First-principles data

1. the gas-phase dissociation GeHMeCl⁻ → GeMeCl + H⁻: ωB97M-V//ωB97X-D3(BJ) (remark: not checked against measurements) 0 K dissociation energy 3.16 eV
2. gas-phase dissociation SiMe⁺ → Si⁺ + CH3: ωB97M-V//ωB97X-D3(BJ) (remark: not checked against measurements) 0 K dissociation energy 4.14 eV
3. the gas-phase dissociation GeCl3(OEt)⁻ → GeCl2(OEt) + Cl⁻: ωB97M-V//ωB97X-D3(BJ) (remark: not checked against measurements) 0 K dissociation energy 1.91 eV
4. gas-phase dissociation Hacnac⁺ → CH3NHC(CH)CH3 + CH3CO⁺, parent molecule: 4-methylamino-3-penten-2-one: ωB97M-V//ωB97X-D3(BJ) (remark: not checked against measurements) 0 K dissociation energy 3.94 eV